First-principles data

hydrogen-terminated silicon (100)-(2×1) with one hydrogen atom at each end of every dimer, loss peak (mostly the Si-H stretch of SiH bonded to three Si) in the infrared difference spectrum (after less before, reacting groups only, field normal to the surface, 20 cm-1 line width) of the step Si-H* + MoO2Cl2 → Si-MoO2Cl* + HCl, supercell cross-section 1.2 nm²
functional: r2SCAN+rVV10
remark: the product may have lower forms
ν̃_harm: 2157 cm-1

SiO₂(101) (α-cristobalite, 4.9 single silanols/nm²), band of the skeletal bend at C bonded to three C and N (mixed with the skeletal bend at Mo bonded to three N and O; rock of CH3 bonded to C; the 3rd highest in wavenumber of 3 such; 4 modes per cell) at the reacting site after the step O-H* + Mo(NtBu)2(NMe2)2 → O-Mo(NtBu)2(NMe2)* + HNMe2, supercell cross-section 1.6 nm²
functional: r2SCAN+rVV10
remark: such values missed their lab check in r2SCAN+rVV10; the product may have lower forms; less sure, as it couples to atoms that were held
intensity-weighted mean harmonic frequency: 374 cm-1
harmonic frequency with H replaced by D: 324 cm-1

gaseous MoH2, name: molybdenum dihydride
functional: ωB97X-D3(BJ)
harmonic frequency 1 of 3 (lowest to highest): 587 cm-1
harmonic frequency 2 of 3 (lowest to highest): 1824 cm-1
harmonic frequency 3 of 3 (lowest to highest): 1847 cm-1

gaseous SiF(SH), name: fluoro(sulfanyl)silicon
functional: ωB97X-D3(BJ)
harmonic frequency 1 of 6 (lowest to highest): 248 cm-1
harmonic frequency 2 of 6 (lowest to highest): 381 cm-1
harmonic frequency 3 of 6 (lowest to highest): 523 cm-1
harmonic frequency 4 of 6 (lowest to highest): 744 cm-1
harmonic frequency 5 of 6 (lowest to highest): 850 cm-1
harmonic frequency 6 of 6 (lowest to highest): 2746 cm-1

IGZO [P2/m], O vacancy complexed with the H interstitial, Ga and Zn ordered in rows, charge +1, Cs symmetry, local vibrational mode: the highest of 3, mainly a stretch of Ga-H
functional: HSE06 at r2SCAN's lattice
vibrational wavenumber in the harmonic approximation using a cell with 84 sites and a single k point: 1149 cm-1

4H-silicon carbide, P at the C position complexed with the H interstitial, 4H polytype, charge 0, Cs symmetry, local vibrational mode: the highest of 3, mainly a stretch of Si-H
functional: RPBE at r2SCAN's lattice
ν_harm: 1950 cm-1

corundum (aluminum oxide), H interstitial complexed with the H interstitial, charge +2, C1 symmetry, local vibrational mode: the 3rd highest of 6, a bend or wag of H across its bond to O
functional: DFT (r2SCAN)
ν_harm: 1277 cm-1
harmonic vibrational frequency of the doubly deuterated defect (both H → D): 940 cm-1
harmonic vibrational frequency with ¹⁸O substituted for ¹⁶O at an O site 0.99 Å from the defect H atom: 1274 cm-1

wurtzite gallium nitride, Be at the Ga position complexed with the H interstitial, charge 0, C3v symmetry, local vibrational mode: the highest of 5, mainly a stretch of N-H
functional: HSE06 at r2SCAN's lattice
ν_harm: 3600 cm-1

(0001) face of beta-Si₃N₄ carrying 6.0 NH₂ sites and 6.0 NH sites per nm², band of the C-C stretch of CH3 bonded to C (mixed with the wag of CH2 bonded to C and Si; one mode per cell) at the reacting site after the step N-H* + Si(nPr)Cl3 → N-Si(nPr)Cl2* + HCl, supercell cross-section 1.5 nm²
functional: rev-vdW-DF2
remark: such values missed their lab check in r2SCAN+rVV10; the product may have lower forms
ν̃_harm: 1023 cm-1

monoclinic hafnia, Sn at the Hf position complexed with a native O interstitial, charge +2, C1 symmetry, local vibrational mode: the only one
functional: DFT (r2SCAN)
remark: its lab check passed, but had no case like this; may lie within the host's longitudinal optical band
ν_harm: 836 cm-1

3C-gallium phosphide, native P interstitial, charge +1, Cs symmetry, local vibrational mode: the highest of 6 found about its light atoms
functional: PBEsol at r2SCAN's lattice
remark: further local modes may be missing
vibrational wavenumber in the harmonic approximation using a cell with 64 sites and a single k point: 470 cm-1

clean AlAs(110), band of the C-C stretch of CH3 bonded to C (mixed with the rock of CH3 bonded to C; one mode per cell) at the reacting site after the step AsH2C(CH3)3(g) → AsHC(CH3)3* + H* (at two bonded surface atoms (bare Al and bare As)), supercell cross-section 1.4 nm²
functional: r2SCAN+rVV10
remark: the product may have lower forms
ν̃_harm: 822 cm-1
harmonic frequency with H replaced by D: 713 cm-1